Simulation summary

[DFT-r2SCAN] SeZr₅ [C2/m]: volume = 21.7 Å³ per atom
[HSE06+D3] As₄CdGa₂Si [I4̄2m]: total magnetic moment per atom = 0.00 μB/atom